Formula	Symmetry	Theory	Result
Ca2Pd2In	Cmmm	r2SCAN	ħω_p (intraband, unscreened) 5.37 eV; smallest principal Drude plasma energy ħω_p 4.82 eV; lowest volume plasmon energy Ep 10.24 eV; plasmonic quality factor −ε1/ε2 at 633 nm 0.40; solar absorptance at zero transmittance 37 %; visible light transmittance of a 10 nm film 37 %
Sr3Mg9Ag2	Immm	r2SCAN	ħω_p (intraband, unscreened) 4.38 eV; smallest principal Drude plasma energy ħω_p 3.66 eV; lowest volume plasmon energy Ep 9.61 eV; plasmonic quality factor −ε1/ε2 at 633 nm 1.6; solar absorptance at zero transmittance 22 %; visible light transmittance of a 10 nm film 43 %
La3Hf2N6	I4/mmm	r2SCAN	ħω_p (intraband, unscreened) 2.09 eV; smallest principal Drude plasma energy ħω_p 0.25 eV; lowest volume plasmon energy Ep 0.89 eV; transparency bandwidth above the plasmon resonance 0.00 eV; solar absorptance at zero transmittance 74 %; visible light transmittance of a 10 nm film 73 %
Ti8In2C3N3	P-3m1	r2SCAN	ħω_p (intraband, unscreened) 2.22 eV; smallest principal Drude plasma energy ħω_p 1.49 eV; lowest volume plasmon energy Ep 13.15 eV; plasmonic quality factor −ε1/ε2 at 633 nm 0.00; solar absorptance at zero transmittance 45 %; visible light transmittance of a 10 nm film 24 %
TiNb4Mo3	Pmmm	r2SCAN	ħω_p (intraband, unscreened) 5.97 eV; smallest principal Drude plasma energy ħω_p 4.97 eV; lowest volume plasmon energy Ep 10.85 eV; plasmonic quality factor −ε1/ε2 at 633 nm 0.16; solar absorptance at zero transmittance 32 %; visible light transmittance of a 10 nm film 18 %
Fe2Ni5Al	I4/mmm	r2SCAN	ħω_p (intraband, unscreened) 5.12 eV; smallest principal Drude plasma energy ħω_p 4.68 eV; lowest volume plasmon energy Ep 12.80 eV; plasmonic quality factor −ε1/ε2 at 633 nm 0.26; solar absorptance at zero transmittance 34 %; visible light transmittance of a 10 nm film 19 %
Lu2Ir2O7	Fd-3m	r2SCAN	ħω_p (intraband, unscreened) 1.61 eV; lowest volume plasmon energy Ep 1.24 eV; transparency bandwidth above the plasmon resonance 0.00 eV; solar absorptance at zero transmittance 78 %; visible light transmittance of a 10 nm film 93 %; average interband contribution to Im(ε) in the 800–2500 nm range 6.0
W2Ni3Ir4	C2/m	r2SCAN	ħω_p (intraband, unscreened) 3.75 eV; smallest principal Drude plasma energy ħω_p 3.54 eV; solar absorptance at zero transmittance 36 %; visible light transmittance of a 10 nm film 13 %; hyperbolic bandwidth 0.00 eV; average interband contribution to Im(ε) in the 800–2500 nm range 56
ZnHf3N2	P6_3/mmc	r2SCAN	ħω_p (intraband, unscreened) 3.53 eV; lowest volume plasmon energy Ep 15.35 eV; plasmonic quality factor −ε1/ε2 at 633 nm 0.24; solar absorptance at zero transmittance 40 %; visible light transmittance of a 10 nm film 26 %; hyperbolic bandwidth 0.00 eV
BaLaIn2Sn2	P-3m1	r2SCAN	ħω_p (intraband, unscreened) 3.27 eV; smallest principal Drude plasma energy ħω_p 3.18 eV; lowest volume plasmon energy Ep 11.01 eV; solar absorptance at zero transmittance 53 %; visible light transmittance of a 10 nm film 24 %; hyperbolic bandwidth 0.03 eV
Sc2HgTl	Fm-3m	r2SCAN	ħω_p (intraband, unscreened) 3.94 eV; lowest volume plasmon energy Ep 6.90 eV; solar absorptance at zero transmittance 45 %; visible light transmittance of a 10 nm film 24 %; average interband contribution to Im(ε) in the 800–2500 nm range 29
SrCu4Ge2	Cmmm	r2SCAN	ħω_p (intraband, unscreened) 6.18 eV; smallest principal Drude plasma energy ħω_p 5.72 eV; lowest volume plasmon energy Ep 14.09 eV; plasmonic quality factor −ε1/ε2 at 633 nm 0.57; solar absorptance at zero transmittance 37 %; visible light transmittance of a 10 nm film 39 %
Nb2Ni3Ga	Fmmm	r2SCAN	ħω_p (intraband, unscreened) 4.38 eV; smallest principal Drude plasma energy ħω_p 3.17 eV; lowest volume plasmon energy Ep 16.42 eV; solar absorptance at zero transmittance 38 %; visible light transmittance of a 10 nm film 14 %; hyperbolic bandwidth 0.00 eV
BaCuInSn2	Imm2	r2SCAN	ħω_p (intraband, unscreened) 3.99 eV; smallest principal Drude plasma energy ħω_p 3.13 eV; lowest volume plasmon energy Ep 11.51 eV; plasmonic quality factor −ε1/ε2 at 633 nm 0.01; solar absorptance at zero transmittance 39 %; visible light transmittance of a 10 nm film 19 %
tetragonal GdC2	-	r2SCAN	ħω_p (intraband, unscreened) 5.94 eV; lowest volume plasmon energy Ep 3.12 eV; transparency bandwidth above the plasmon resonance 0.26 eV; plasmonic quality factor −ε1/ε2 at 633 nm 1.3; solar absorptance at zero transmittance 26 %; visible light transmittance of a 10 nm film 65 %
Rh2PdSi	P4/mmm	r2SCAN	ħω_p (intraband, unscreened) 5.93 eV; smallest principal Drude plasma energy ħω_p 3.69 eV; lowest volume plasmon energy Ep 18.91 eV; plasmonic quality factor −ε1/ε2 at 633 nm 0.48; solar absorptance at zero transmittance 34 %; visible light transmittance of a 10 nm film 24 %